| Compound | Symmetry | System | Functional | Remark | ¹³⁹La Fermi contact hyperfine coupling [MHz] | Anisotropic ¹³⁹La hyperfine coupling constant b (A∥ = a + 2b) [MHz] |
|---|---|---|---|---|---|---|
| hexagonal La2O3 | P-3m1 | Ge_La–F_O complex, charge +1, spin 1/2, on the O site with 6 La at a mean 2.73 Å, about Cs symmetry, nucleus: La with 7 O at 2.34 to 2.70 Å, 3.48 Å from the atom with the most spin | hybrid DFT (HSE06) | this charge is never the stable one; the isotropic part lacks core polarization | 15.6 | 0.59 |
| Hf1 O4 Zr1 | Pc | La_Hf–Al_Hf complex, polar orthorhombic phase, Hf and Zr in alternate (001) planes, charge -1, spin 1/2, about C1 symmetry, nucleus: La with 8 O at 2.21 to 2.95 Å, part of the defect, 2.6 Å from the atom with the most spin | PBEsol on HSE06 geometries | this charge is never the stable one; the isotropic part lacks core polarization | 29.9 | 18.0 |
| monoclinic HfO2 | P21/c | La on Hf's site next to La on Hf's site, charge -1, spin 1/2, about C1 symmetry, nucleus: La with 7 O at 2.24 to 2.44 Å, part of the defect, 4.36 Å from the atom with the most spin | DD-PBE0 on HSE06 geometries | this charge is never the stable one; the isotropic part lacks core polarization | 9.02 | 3.20 |